r2SCAN+rVV10 run on Sn2Pb3SeTe4 (I4mm) finished: E_form = -0.43 eV per atom
MS-B86bl run on CaRbCsBrI3 (Imm2) finished: calculated smallest valence-to-conduction band gap at the same k-point = 4.656 eV
PET-OMAD-S (machine-learned potential) run on Mg6S5Se (C2/m) finished: VRH shear modulus G = 49.43 GPa, VRH Young's modulus = 118.9 GPa, ν (Hill average) = 0.203, longitudinal acoustic velocity (polycrystalline average) = 6.664 km s⁻¹, S-wave velocity of the polycrystalline material = 4.070 km s⁻¹, θ_D from elastic constants = 511.9 K
rVV10 run on iridium pernitride (IrN2) (P21/c), uniaxial strain ∥ [010]: -2.4% finished: calculated smallest valence-to-conduction band gap at the same k-point = 0.946 eV